Computed values

[rev-vdW-DF2] bond-breaking step that turns adsorbed SiCl2I into adsorbed SiClI plus chlorine adatom on Si/Ti-terminated Ti5Si3(0001) (remark: not checked against measurements; the program warned about an electronic state): reaction energy (each species adsorbed separately) = -1.48 eV
[RPBE//rev-vdW-DF2] the reaction Al(N(CH3)2)(iPr-amd)* → Al(N(CH3)2)* + iPr-amd* on Al/Cu-terminated η2-CuAl(001) (axes b < c < a), iPr-amd: N,N'-diisopropylacetamidinate (remark: this method puts whole depositions too far uphill): reaction energy (each species adsorbed separately) = 0.07 eV
[rev-vdW-DF2] reaction AlH(Me-amd)* → AlH* + Me-amd* on Al/Cu-terminated θ-CuAl2(101), Me-amd: N,N'-dimethylacetamidinate (remark: this method puts whole depositions too far uphill): reaction energy (each species adsorbed separately) = 0.29 eV
[rev-vdW-DF2//r²SCAN+rVV10] (0001)-oriented α-Al2O3 with a hydroxylated surface, 15.3 bridge-bonded OH per nm², reaction O-H* + O-Si(SiCl3)Cl2* → (O)2Si(SiCl3)Cl* + HCl (later ligand exchange; following O-H* + Si2Cl6 → O-Si(SiCl3)Cl2* + HCl; the grafted Si is bonded to one O and two OH of the surface; SiCl3 = trichlorosilyl), 1.37 nm² simulation cell (remark: not checked against measurements): reaction energy (to the separated products, at the best site found) = 0.63 eV